When a hafnium–nitrogen defect pair (HfGe–NO) in alpha-quartz GeO₂ (No. 152) (charge +1, spin 1, about C1 symmetry, nucleus: O with 2 Ge at 1.74 Å, 3.04 Å from the atom with the most spin) is calculated with hybrid DFT (HSE06), the ¹⁷O Fermi contact term is -3.95 MHz, the electron–nuclear dipolar coupling constant T for ¹⁷O (A∥ = A_iso + 2T) is -1.13 MHz, the ¹⁷O C_Q is -7.41 MHz, the η is 0.68, the net unpaired spin inside the atomic Voronoi polyhedron is 0.012 electrons and the net s-electron spin within the atom's projector augmented-wave sphere is 0.001 electrons.
When a magnesium–tungsten defect pair (MgHf–WHf) in monoclinic HfO₂ (charge +1, spin 1/2, about C1 symmetry, nucleus: O with 1 Mg at 2.01 Å and 2 Hf at 2.01 to 2.05 Å, 2.75 Å from the atom with the most spin) is calculated with hybrid DFT (HSE06) (remark: this charge is never the stable one), the ¹⁷O Fermi contact term is -5.85 MHz, the electron–nuclear dipolar coupling constant T for ¹⁷O (A∥ = A_iso + 2T) is -4.72 MHz, the ¹⁷O C_Q is 0.76 MHz, the η is 0.25, the net unpaired spin inside the atomic Voronoi polyhedron is 0.026 electrons and the net s-electron spin within the atom's projector augmented-wave sphere is 0.001 electrons.
When a silver interstitial (Agᵢ) in alpha-Al₂O₃ (charge 0, spin 1/2, about C3 symmetry, nucleus: O with 3 Al at 1.80 to 1.90 Å and 1 Ag at 2.22 Å, 2.46 Å from the atom with the most spin, mean of 3 alike) is calculated with DD-PBE0 on HSE06 geometries (remark: this charge is never the stable one), the ¹⁷O Fermi contact term is -152 MHz, the electron–nuclear dipolar coupling constant T for ¹⁷O (A∥ = A_iso + 2T) is -16.1 MHz, the ¹⁷O C_Q is 2.63 MHz and the net unpaired spin inside the atomic Voronoi polyhedron is 0.109 electrons.
We ran PBEsol on HSE06 geometries on a scandium–tantalum defect pair (ScZr–TaZr) in monoclinic ZrO₂ (No. 14) (charge +1, spin 1/2, about C1 symmetry, nucleus: O with 3 Zr at 2.06 to 2.16 Å, 2.73 Å from the atom with the most spin) and found that its ¹⁷O Fermi contact term is -2.94 MHz, its electron–nuclear dipolar coupling constant T for ¹⁷O (A∥ = A_iso + 2T) is -9.35 MHz and its net unpaired spin inside the atomic Voronoi polyhedron is 0.059 electrons.
We ran PBEsol on HSE06 geometries on a boron–fluorine defect pair (BSi–FO) in HfSiO₄ (No. 141) (charge +1, spin 1/2, about Cs symmetry, nucleus: O with 1 Si at 1.63 Å and 2 Hf at 2.09 to 2.34 Å, 2.85 Å from the atom with the most spin, mean of 2 alike) and found that its ¹⁷O Fermi contact term is -2.48 MHz, its electron–nuclear dipolar coupling constant T for ¹⁷O (A∥ = A_iso + 2T) is -4.58 MHz and its net unpaired spin inside the atomic Voronoi polyhedron is 0.028 electrons.
We ran hybrid DFT (HSE06) on rhodium incorporated on the tin sublattice (RhSn) in rutile SnO₂ (charge 0, spin 1/2, about D2h symmetry, nucleus: O with 1 Rh at 1.97 Å and 2 Sn at 2.10 Å, 1.97 Å from the atom with the most spin, mean of 2 alike) and found that its ¹⁷O Fermi contact term is -8.50 MHz, its electron–nuclear dipolar coupling constant T for ¹⁷O (A∥ = A_iso + 2T) is -16.9 MHz, its ¹⁷O C_Q is 5.83 MHz, its η is 0.68, its net unpaired spin inside the atomic Voronoi polyhedron is 0.096 electrons and its net s-electron spin within the atom's projector augmented-wave sphere is 0.002 electrons.
We ran PBEsol on HSE06 geometries on an yttrium–hydrogen defect pair (Y_Zr–Hᵢ) in ZrSiO₄ (No. 141) (charge -1, spin 1/2, about C1 symmetry, nucleus: O with 1 Si at 1.61 Å and 2 Zr at 2.16 to 2.20 Å, 2.16 Å from the atom with the most spin) (remark: this charge is never the stable one) and found that its ¹⁷O Fermi contact term is 5.31 MHz, its electron–nuclear dipolar coupling constant T for ¹⁷O (A∥ = A_iso + 2T) is -1.07 MHz and its net unpaired spin inside the atomic Voronoi polyhedron is 0.029 electrons.
When an iron–silicon defect pair (FeGa–SiGa) in monoclinic Ga₂O₃ (charge +1, spin 5/2, on the Ga site with 4 O at a mean 1.84 Å and the Ga site with 6 O at a mean 2.00 Å, about Cs symmetry, nucleus: O with 2 Ga at 1.83 to 1.94 Å and 1 Fe at 1.95 Å, 1.95 Å from the atom with the most spin, mean of 2 alike) is calculated with hybrid DFT (HSE06), the ¹⁷O Fermi contact term is -13.3 MHz, the electron–nuclear dipolar coupling constant T for ¹⁷O (A∥ = A_iso + 2T) is -2.60 MHz, the ¹⁷O C_Q is 4.41 MHz, the η is 0.68, the net unpaired spin inside the atomic Voronoi polyhedron is 0.140 electrons and the net s-electron spin within the atom's projector augmented-wave sphere is 0.008 electrons.
We ran r²SCAN on HSE06 geometries on N on O's site next to Sr on Hf's site in HfZrO4 (Pc) (polar orthorhombic phase, Hf and Zr in alternate (001) planes, charge 0, spin 1/2, on the O site with 2 Hf and 1 Zr at a mean 2.11 Å, about C1 symmetry, nucleus: O with 2 Zr at 2.06 to 2.18 Å and 1 Hf at 2.13 Å, 2.68 Å from the atom with the most spin) (remark: in a test radical the isotropic part was over 25% off the all-electron value) and found that its ¹⁷O Fermi contact term is -12.5 MHz and its electron–nuclear dipolar coupling constant T for ¹⁷O (A∥ = A_iso + 2T) is -5.43 MHz.